Computed values

1. LaOTeSe2 (P4/nmm): r2SCAN elastic tensor component C11 122 GPa, elastic tensor component C12 70.9 GPa, elastic tensor component C13 29.5 GPa, elastic tensor component C33 92.4 GPa, elastic tensor component C44 19.2 GPa, elastic tensor component C66 51.9 GPa
2. Zr2NbPt (Ama2): r2SCAN elastic tensor component C44 97.0 GPa, elastic tensor component C55 51.2 GPa, elastic tensor component C66 51.4 GPa
3. Bi2InLiCs2 (Ibam): r²SCAN+rVV10 elastic tensor component C44 4.0 GPa, elastic tensor component C55 11.3 GPa, elastic tensor component C66 4.4 GPa
4. VTiO4 (C2/m): r²SCAN+U elastic tensor component C11 274 GPa, elastic tensor component C12 111 GPa, elastic tensor component C13 136 GPa, elastic tensor component C22 314 GPa, elastic tensor component C23 109 GPa, elastic tensor component C33 301 GPa